DFT results

ullmannite-type BiIrSe, +1.6% uniaxial strain along [111] / MS1 / electron effective mass m*: 0.42 mₑ
HfBaAs2O8 (space group #164) / DFT (r2SCAN) / hole effective mass (harmonic mean over directions): 1.977 mₑ / Voigt–Reuss–Hill shear modulus: 39.53 GPa / Young's modulus (Voigt–Reuss–Hill average): 99.16 GPa / single-crystal elastic constant C11: 158.9 GPa / single-crystal elastic constant C12: 78.90 GPa
ordered SrCd0.5Zn0.5OSe (space group #156) / hybrid DFT (HSE06) / single-crystal elastic constant C13: 37.50 GPa / single-crystal elastic constant C33: 81.17 GPa / single-crystal elastic constant C44: 26.87 GPa / VRH Poisson's ratio: 0.296 / longitudinal wave speed c_L in a polycrystal: 4.276 km/s / S-wave velocity of the polycrystalline material: 2.302 km/s
Fe15Pt (space group #221) / DFT-PBEsol / volume per atom: 11 Å³/atom
Nb2Se5 (space group #12) / DFT (r2SCAN) / E_form: -0.6 eV/atom
CuSnO2 (space group Imma) / r²SCAN+D3(BJ) (remark: not the ground state) / maximum atom-resolved spin moment: 0.645 μB
Mo3CAs (space group #63), +1.5% biaxial strain in the (001) plane, other dimensions held / DFT (r2SCAN) / density of states within about 0.2 eV of the Fermi energy: 0.751 states/eV per atom / elastic strain energy: 8.529 meV/atom / mean in-plane stress σ_∥ (positive = tensile): 6.346 GPa
Zr2Ni4GaSb (space group P-3m1), -2% uniaxial strain along [1-100] / r²SCAN+rVV10 / density of states within about 0.2 eV of the Fermi energy: 0.501 states/eV per atom